Relaxed structures from a DFT study of the aqueous cleavage of the Si-O bond of Si(OSiH3)2(OH)-OH (a cluster model of SiO2) by H2PO4⁻; 3 further explicit waters

They can include metastable forms and fragments. Learned potentials proposed many of the starting structures.

The reactants' complex (16 H, 11 O, 1 P and 3 Si atoms, charge -1, singlet), relaxed in B3LYP-D4 in a continuum of water:
31
pbc="F F F"
O -0.583 -1.53 2.171
Si -0.381 -1.62 0.565
O 0.959 -0.744 0.141
Si 2.329 -0.986 -0.773
O -0.113 -3.161 0.145
Si 0.197 -4.732 0.526
O -1.65 -1.049 -0.272
O -0.537 3.895 -0.018
P -0.866 2.437 0.518
O 0.579 1.875 0.947
O -1.401 1.559 -0.596
O -1.734 2.592 1.731
O 0.228 1.325 -2.753
O -2.142 0.359 3.177
O 1.05 3.841 -2.123
H -1.179 -0.819 2.551
H 3.224 -1.936 -0.072
H 1.966 -1.535 -2.099
H 2.988 0.329 -0.915
H 1.624 -5.02 0.25
H -0.66 -5.597 -0.317
H -0.094 -4.974 1.959
H -1.645 -0.059 -0.422
H 0.761 0.954 0.647
H -0.316 1.28 -3.554
H 1.984 3.817 -1.861
H -0.417 1.347 -2
H -2.023 1.193 2.645
H -3.076 0.123 3.071
H 0.847 2.927 -2.453
H 0.083 3.909 -0.814

The products' complex (16 H, 11 O, 1 P and 3 Si atoms, charge -1, singlet), relaxed in B3LYP-D4 in a continuum of water:
31
pbc="F F F"
O -1.498 -0.038 -0.812
Si -0.11 -0.811 -1.145
O -0.286 -2.416 -1.021
Si 0.288 -3.732 -0.203
O 0.313 -0.402 -2.648
Si 1.305 0.481 -3.626
O -0.355 -0.816 2.952
O 1.454 2.054 -0.523
P 1.795 0.897 0.519
O 1.119 1.162 1.845
O 1.093 -0.415 -0.103
O 3.269 0.682 0.516
O -1.059 2.72 2.193
O -2.618 -0.566 1.499
O -1.092 2.74 -0.55
H -1.966 -0.255 0.054
H 0.258 -3.468 1.256
H -0.591 -4.876 -0.53
H 1.678 -4.021 -0.628
H 0.804 1.87 -3.726
H 1.283 -0.154 -4.963
H 2.685 0.474 -3.09
H 0.062 -1.659 2.716
H 0.229 -0.12 2.551
H -0.779 3.552 2.603
H -1.422 1.834 -0.733
H -0.231 2.177 2.115
H -3.088 -1.414 1.506
H -1.821 -0.7 2.081
H -1.212 2.843 0.426
H 0.496 2.376 -0.532

An intermediate (16 H, 11 O, 1 P and 3 Si atoms, charge -1, singlet), relaxed in B3LYP-D4 in a continuum of water:
31
pbc="F F F"
O 1.557 1.229 0.387
Si 1.408 -0.448 0.345
O 0.387 -1.196 1.426
Si -1.104 -1.882 1.399
O 2.805 -0.689 1.323
Si 3.036 -1.566 2.679
O 2.014 -1.321 -0.925
O -0.804 1.25 -2.756
P -0.691 -0.203 -2.139
O -0.211 -0.044 -0.685
O -2.176 -0.732 -2.145
O 0.165 -1.127 -2.945
O -1.723 1.931 0.575
O 0.83 2.896 -1.593
O -3.799 0.813 -0.794
H 2.327 1.504 0.906
H -1.282 -2.756 0.214
H -1.206 -2.718 2.621
H -2.187 -0.872 1.433
H 2.659 -2.995 2.506
H 2.285 -1.027 3.844
H 4.484 -1.514 3.01
H 1.455 -1.37 -1.732
H -1.095 1.279 0.192
H -2.838 -0.161 -1.63
H -1.44 2.785 0.216
H -0.153 1.921 -2.355
H 1.617 3.097 -2.122
H 1.15 2.313 -0.853
H -3.133 1.296 -0.239
H -4.338 0.309 -0.165

An intermediate (16 H, 11 O, 1 P and 3 Si atoms, charge -1, singlet), relaxed in B3LYP-D4 in a continuum of water:
31
pbc="F F F"
O -2.104 -0.417 -1.18
Si -0.534 -0.561 -0.636
O 0.284 -1.992 -0.635
Si 1.464 -2.606 -1.613
O 0.139 0.028 -2.078
Si 1.017 1.327 -2.535
O -1.365 -1.305 1.04
O -0.905 2.991 0.608
P -0.488 1.689 1.432
O -1.706 1.062 2.068
O 0.059 0.683 0.317
O 0.658 2.069 2.32
O -2.72 2.327 -1.241
O 0.553 -2.281 2.594
O 2.154 -0.107 2.966
H -2.783 -0.809 -0.612
H 2.635 -1.699 -1.678
H 1.882 -3.894 -1.01
H 0.954 -2.854 -2.982
H 0.245 2.589 -2.402
H 1.381 1.146 -3.963
H 2.268 1.457 -1.745
H -0.671 -1.741 1.621
H -1.679 -0.516 1.573
H -2.474 2.696 -2.104
H 1.64 0.71 2.73
H -2.578 1.357 -1.331
H 0.241 -2.537 3.475
H 1.145 -1.497 2.745
H 2.895 -0.127 2.341
H -1.608 2.81 -0.083
